First-principles data

Q: What does HSE06-D3//r²SCAN+rVV10 give for SiH2I2 on fluorinated bixbyite Y2O3(111) (3.1 bridging F/nm²) (molecular adsorption, coverage 0.52 nm⁻²) (remark: not checked against measurements; at best metastable, as a reacted form is lower in r2SCAN+rVV10)?
A: The adsorption energy (negative if bound) is -1.91 eV.

Q: What does HSE06 ΔSCF on r²SCAN geometries give for the Ba_Hf-Al_Hf associate in baddeleyite-type hafnium oxide (charge -3, atom: Ba with 8 O at 2.39 to 3.20 Å, part of the defect) (remark: such values missed their lab check, which had only other elements)?
A: The core-level Ba 3d binding-energy shift (relative to Ba on Hf's site at charge -2) is 0.14 eV.

Task: estimate the B2GP-PLYP-D3(BJ)//ωB97X-D3(BJ) result for the gas-phase dissociative ionization e⁻ + NbCl4(OtBu) → NbCl4 + OtBu⁺ (rearranged) + 2 e⁻ (remark: not checked against measurements).
Answer: thermochemical threshold energy at 0 K 9.54 eV

Task: estimate the GGA-PBEsol result for polar orthorhombic (Pca21) ZrO2 with Ti on 12.5% of the cation sites (uniform switching with polar-spacer interchange, (111) film, ε_biax = 0%, one quasirandom Zr28Ti4O64 cell) (remark: the same calculation in r2SCAN+rVV10 missed its lab check; real films switch at far lower fields).
Answer: intrinsic coercive field from the path's steepest slope (forward) 8.2 MV/cm and intrinsic coercive field from the path's steepest slope (backward) 7.9 MV/cm